Computed values

tetragonal ScAg2(001) surface (space group I4/mmm), 9.0 Å slab | LDA | density of states within about 0.2 eV of the Fermi level 0.959 states/eV per atom
rock-salt LuS (space group Fm-3m), (110) surface, 9.4 Å film | PBEsol | density of states within about 0.2 eV of the Fermi level 0.691 states/eV per atom
MnP-type nickel germanide | PBEsol | density of states within about 0.2 eV of the Fermi level 0.304 states/eV per atom
trigonal WSiC2(11-20) surface (space group P3m1), 9.3 Å slab | LDA | density of states within about 0.2 eV of the Fermi level 0.353 states/eV per atom
cubic Ti (titanium) (space group Fm-3m), (110) face, 17.2 Å slab | PBEsol | density of states within about 0.2 eV of the Fermi level 1.635 states/eV per atom
orthorhombic TiSi (titanium monosilicide) (space group Cmmm), (100) face, 9.1 Å slab | LDA | density of states within about 0.2 eV of the Fermi level 0.824 states/eV per atom
cubic AuCdSb (space group F-43m) | PBE | density of states within about 0.2 eV of the Fermi level 0.304 states/eV per atom | mean Fermi velocity 8.905 10⁵ m/s
orthorhombic RbRu2Ge2(010) surface (space group Fddd), 10.6 Å slab | optB88-vdW | density of states within about 0.2 eV of the Fermi level 0.642 states/eV per atom